| compound | symmetry | case | theory | electron effective mass [electron masses] |
|---|---|---|---|---|
| monoclinic YScInN3 | No. 12 | external pressure of 8 GPa | DFT (r2SCAN) | 0.43 |